formula; space group; experimental value; functional; remark; heat of formation [eV atom⁻¹]
ZrSiN2O; No. 9; -; DFT-LDA; doubtful: it includes the strain energy of another functional's geometry; -2.09
RuPdGeSi; No. 4; -; DFT-LDA; doubtful: it includes the strain energy of another functional's geometry; -0.48
PtPdSi; No. 119; -; DFT (PBEsol); -; -0.72
YScInN3; No. 156; -; MACE-MPA-0+D3(BJ) (machine-learned potential); -; -1.25
rubidium hexabromotellurate; No. 225; -; DFT-LDA; -; -1.34
GaAl3Sb3As; No. 6; -; r2SCAN meta-GGA; -; -0.30
KAgIn2Se2; P-3m1; -; DFT (PBE); -; -0.51
Pd2TeSe3; No. 4; -; r2SCAN meta-GGA; doubtful: it includes the strain energy of another functional's geometry; -0.31
Ge5SiN8; No. 82; -; r2SCAN+rVV10; doubtful: it includes the strain energy of another functional's geometry; -0.38
BaSrRu2O6; Imm2; -; MACE-MPA-0 (machine-learned potential); -; -1.88
K3BiO3; P213; -; MACE-MPA-0 (machine-learned potential); -; -1.50
zinc-blende InSb; F-43m; formation enthalpy -30.5 kJ/mol, or -0.158 eV/atom (zincblende, 300 K); PET-OMAD-S (machine-learned potential); -; -0.08
BaTl2; P63/mmc; -; DFT (PBEsol); -; -0.46
Co4HfZrSi4; C2/m; -; PET-OMat-S (machine-learned potential); -; -0.78
NbSb5O6; I4/mmm; -; DFT (PBEsol); -; -0.85
WRuO4; No. 113; -; RPBE; doubtful: it includes the strain energy of another functional's geometry; -1.38
HfZr3Nb4N8; No. 187; -; r2SCAN meta-GGA; -; -1.56
scheelite-type zirconium orthosilicate; -; ZrSiO4 (zircon, I41/amd): formation enthalpy -2033.4 kJ/mol (298 K); DFT-LDA; doubtful: it includes the strain energy of another functional's geometry; -3.54
dicesium trisulfide; No. 36; -; DFT (PBEsol); -; -0.89
TiCuAl3; No. 156; -; DFT (PBEsol); -; -0.13
alpha-Al2O3; R-3c; formation enthalpy -1669.8 kJ/mol (α, 298 K); r2SCAN+rVV10; -; -3.37
CdCuAl4O8; No. 216; -; SevenNet-0 (machine-learned potential); -; -2.38
Mn3CuAs2; No. 99; -; PET-OMat-S (machine-learned potential); -; -0.16
indium sulphide; No. 167; In2S3 (I41/amd): formation enthalpy -356 kJ/mol; DFT (PBEsol); -; -0.60